Y2ScNbO7 (Cmcm) | HSE06 | calculated band gap 4.31 eV